- reaction Ni(CH2CHCH2)(Cp)* → Ni(CH2CHCH2)* + (Cp)* on Ni/Si-terminated NiSi(010) (axes b < a < c): rev-vdW-DF2 Ni-C bond length in the transition state (breaking bond) 2.44 Å, magnitude of the TS imaginary frequency with the slab atoms held fixed 70 cm-1, net atomic Bader charges summed over the adsorbate in the transition state -1.37 e, ZPVE correction to the forward barrier height -0.01 eV